Within RPBE//r2SCAN+rVV10, the etch step (*Si)2(*SiH)GeF + HF(g) + H2O(g) → (*Si)2GeF2 + *SiH2 + H2O(g) (HF breaking the Ge-Si dimer bond, with H2O as the proton's relay; Ge in place of the reacting Si atom) on Si(100)-(2×1) surface with every surface dimer terminated by one H per atom (1.18 nm² cell) (remark: r2SCAN+rVV10 missed its lab check on barriers) is found to have an activation energy Ea, referenced to the adsorbed state of 1.84 eV, a transition-state energy vs. reactants at infinite separation of 1.43 eV and a reverse barrier height referenced to the adsorbed products of 1.59 eV.
Within r2SCAN+rVV10, the reaction tBuCOOH → O2CtBu* + H* (by O-H scission, opening one of the surface's Si-O bonds; tBuCOOH = pivalic acid) on amorphous SiO2 with 4.1 OH per nm² (1.45 nm² cell) (remark: this method missed its lab check on barriers; one patch of a glass that a learned potential made; the slab has a lower form) is found to have an activation energy Ea referenced to the adsorbed state of 1.24 eV and an ETS − E(separated reactants) of -0.08 eV.